Calculated properties

cyclo[CH<sub>2</sub>CH<sub>2</sub>CH<sub>2</sub>CH<sub>2</sub>CH<sub>2</sub>]* on Sc/Si-terminated ScSi (010) (cell axes c < a < b)
functional: rev-vdW-DF2
longest C-C bond length within the adsorbate: 1.55 Å